| crystal | space group | functional | result | observed |
|---|---|---|---|---|
| Fe11 O24 Ti4 | Cc, no. 9 | r2SCAN+U | theoretical min. direct gap 0.79 eV | - |
| Cu1 Mo1 O6 Ti2 | R3, no. 146 | r2SCAN+U | theoretical min. direct gap 1.26 eV | - |
| Al2 Co2 S5 | P1, no. 1 | r2SCAN+rVV10 | theoretical min. direct gap 0.45 eV | - |
| Br3 Ca1 Ga1 | R-3c, no. 167 | HSE06 | theoretical min. direct gap 4.21 eV; theoretical band gap with SOC 4.19 eV | - |
| H7 La1 Mg2 | P41212, no. 92 | r2SCANh | theoretical min. direct gap 3.90 eV; crystallographic density Dx 3.38 g/cm^3; E_hull (compound itself excluded from the hull) 1 meV per atom | density 3.349 g/cm³ |
| Al1 Cr1 O2 | R-3m, no. 166 | HSE06 | theoretical min. direct gap 0.56 eV; crystallographic density Dx 4.41 g/cm^3; E_hull (compound itself excluded from the hull) 92 meV per atom | - |
| I1 In2 Na7 O10 | C2/m, no. 12 | HSE06 | theoretical min. direct gap 3.15 eV; theoretical band gap with SOC 3.13 eV | - |
| Mg1 N4 Nb2 | Cm, no. 8 | r2SCAN | theoretical min. direct gap 1.74 eV | - |
| Ni2 O4 Zr1 | P21/c, no. 14 | r2SCAN+U | theoretical min. direct gap 3.54 eV | - |
| Ca1 O8 Tc1 V2 | C2/m, no. 12 | HSE06 | theoretical min. direct gap 2.92 eV; crystallographic density Dx 3.67 g/cm^3; E_hull (compound itself excluded from the hull) -2 meV per atom | - |
| PtS | P42/mmc | HSE06 | theoretical min. direct gap 1.82 eV; crystallographic density Dx 10.13 g/cm^3; E_hull (compound itself excluded from the hull) -197 meV per atom | band gap 0.64 eV (tetragonal, B17, polycrystal, thermal gap, p-type), density 10.292 g/cm³ (cooperite, from unit cell) |
| B1 Cs1 F1 O4 P1 | P213, no. 198 | HSEsol | theoretical min. direct gap 8.17 eV; crystallographic density Dx 3.76 g/cm^3 | - |
| F1 O2 V1 | P1, no. 1 | r2SCANh | theoretical min. direct gap 3.25 eV; crystallographic density Dx 3.68 g/cm^3; E_hull (compound itself excluded from the hull) 22 meV per atom | - |
| Ca2 H6 Ru1 | Fm-3m, no. 225 | HSE06 | theoretical min. direct gap 3.91 eV | - |
| Al1 Fe1 H6 Li1 | P31c, no. 159 | HSE06 | theoretical min. direct gap 3.52 eV | - |
| Cl4 Cu2 Li1 Rb1 | I222, no. 23 | HSE06 | theoretical min. direct gap 4.67 eV; theoretical band gap with SOC 3.73 eV | - |